- TiMnTe4 in P-3m1, neutral Mn vacancy, 24-atom cell: HISS net μ_spin per cell 5.776 Bohr magnetons, maximum local spin moment 3.976 Bohr magnetons
- NiAg8 in I4/mmm, (110) surface, 18.0 Å film: HSE06 electronic density of states near the Fermi level (within about 0.2 eV) 0.248 states/eV per atom
- copper germanium telluride (Cu2GeTe3) in Fdd2: PBEsol+D3(BJ) electronic density of states near the Fermi level (within about 0.4 eV) 0.269 states/eV per atom
- Pb2CdSeTe2 in P-3m1, Sb substituting for Te, 1-in-8 replacement: SevenNet-0 (machine-learned potential) energy of substitution 0.8 eV
- Ca2LaInS4 in P2/m: r2SCAN ρ 3.741 g cm⁻³, average nearest-neighbor distance 2.876 Å, a 7.131 Å, cell parameter along the b axis 4.160 Å, c-axis lattice parameter 7.291 Å, lattice parameter β (conventional cell) 108.5 °
- Na2CuAs in Cmcm: PBEsol+U V/N 21 Å³/atom
- V3Fe in Pm-3n: PBEsol electronic density of states near the Fermi level (within about 0.4 eV) 0.842 states/eV per atom
- Mn3N2, (101) film, about 11 Å thick, with Fe for the outermost Mn: HSE06 (remark: doubtful) work function φ 4.3 eV
- Mn4Co8Zn3In in Pm-3m: PBEsol electronic density of states near the Fermi level (within about 0.4 eV) 1.113 states/eV per atom, spin polarization near the Fermi level 39.83 %, maximum local spin moment 2.625 Bohr magnetons, MAE (positive for easy axis) 0.000 meV per atom, magnetocrystalline anisotropy constant K (K > 0 for an easy axis) 0.000 MJ/m³, local orbital moment on the most magnetic species 0.018 Bohr magnetons
- IrCo3Te8 in C2/m, sheet, 1 layer: rVV10 electronic density of states near the Fermi level (within about 0.2 eV) 0.692 states/eV per atom
- Pt2Te(0001) in P6_3/mmc, 8.7 Å thick: rVV10 surface formation energy 2.0 J/m2
- Sr2Sc2O5(010) in C2/m, 6.2 Å thick: HSE06 ionisation energy 5.0 eV
- Sr2Au2Bi in P4/mbm, Cu substituting for Au, 1-in-12 replacement: HISS electronic density of states near the Fermi level (within about 0.4 eV) 0.419 states/eV per atom
- V6NiPt3 in Amm2: PET-OMat-S (machine-learned potential) Hill-averaged shear modulus GH 31.19 GPa, VRH Young's modulus 89.23 GPa, highest Γ-point phonon frequency of the simulation cell 309.8 cm-1, VRH Poisson's ratio 0.430, vL (polycrystal) 4.712 km/s, S-wave velocity of the polycrystalline material 1.649 km/s
- Nb4AuAlC2 in P-6m2: PBEsol formation energy from the elements -0.5 eV/atom
- Hf2Ta4NbC7 in I4mm: vdW-DF-cx (remark: doubtful: it includes the strain energy of another functional's geometry) formation energy from the elements -0.8 eV/atom
- Ti3NbMn4 in Pmmm, Cd substituting for Mn (next to 4 Nb and 4 Ti), 25% Cd: WC (remark: doubtful: the average over energy may be far from the value at the Fermi level itself, and can even change the other way) electronic density of states near the Fermi level (within about 0.4 eV) 0.869 states/eV per atom
- MgZn2O3 in I4/mmm, Hg substituting for Zn, 1 in 10: r2SCAN a 3.043 Å, c-axis lattice parameter 12.88 Å, mean dopant–neighbour distance over the 6 closest atoms 2.310 Å, change in cell volume per atom 3.656 %
- Ta2Nb2CrN5 in I4mm, (110) surface, 6.5 Å film: PBEsol (remark: not the ground state) total magnetic moment per atom 0.3 μB per atom
- TiNb3Mo2Al4 in P1: r2SCAN V/N 16 Å³/atom
- Sc2VInN in P4/mmm, neutral vacant In site, 30-site supercell: r2SCAN+D3(BJ) electronic density of states near the Fermi level (within about 0.4 eV) 0.531 states/eV per atom, spin polarization near the Fermi level 4.80 %, net μ_spin per cell 13.74 Bohr magnetons, maximum local spin moment 1.880 Bohr magnetons
- LaZn2In in Pmma: HSE06 (remark: doubtful: it includes the strain energy of another functional's geometry) formation energy from the elements -0.4 eV/atom
- Hf6MnAsP in P-6: MACE-MPA-0 (machine-learned potential) S-wave velocity of the polycrystalline material 2.079 km/s, Debye characteristic temperature from elastic data 262.7 K
- TaTi3C4 in Pm-3m, neutral C interstitial, 32-atom cell: r2SCAN electronic density of states near the Fermi level (within about 0.4 eV) 0.245 states/eV per atom
- Sc8B15C in P-6m2: SCAN electronic density of states near the Fermi level (within about 0.4 eV) 0.271 states/eV per atom
- V2IrC in P6_3/mmc, neutral vacant Ir site, 32-site supercell: HSE06 electronic density of states near the Fermi level (within about 0.4 eV) 0.442 states/eV per atom
- TlCdSbCl6 in P312: SCAN calculated E_gap 3.3 eV
- Pd18TlIn26 in R3m: PBEsol electronic density of states near the Fermi level (within about 0.4 eV) 0.272 states/eV per atom
- Ca2Cu3NiAs4 in P-4m2: LDA electronic density of states near the Fermi level (within about 0.4 eV) 0.386 states/eV per atom
- Nb4C2SiSn in P-6m2, neutral Si-on-Sn antisite, vs. pure elements, 32 atoms/cell: LDA (remark: doubtful: it includes the strain energy of another functional's geometry) formation energy 0.3 eV
- Sr4IrO6 in R-3c, Sn substituting for Ir, 1-in-4 replacement: r2SCAN+rVV10 net μ_spin per cell 3 Bohr magnetons, maximum local spin moment 0.585 Bohr magnetons
- TiSnTaS6 in Cm, two-dimensional structure, number of layers: 1: HSE06+D3(BJ) electronic density of states near the Fermi level (within about 0.2 eV) 0.206 states/eV per atom